1. IrMgGe (101̄0) surface (space group No. 189), slab thickness = 5.7 Å: r2SCAN meta-GGA specific surface energy 1.8 J/m^2
2. PbSe₂ (lead diselenide) (space group No. 205), substitutional tellurium impurity at the selenium site (TeSe), 1 in every 16 substituted: r2SCAN meta-GGA calculated max. energy gap near E_F 0.616 eV, calculated occupied-unoccupied gap 0.616 eV
3. Ga₂IrRuSr (100) surface (space group No. 119), slab thickness = 12.7 Å: r2SCAN meta-GGA specific surface energy 1.5 J/m^2
4. Mn₄ZrCaSi₄ (space group No. 123), substitutional scandium impurity at the zirconium site (ScZr), 1 in every 4 substituted: HSE06 hybrid DFT (remark: doubtful: it includes the strain energy of another functional's geometry) substitution energy 0.1 eV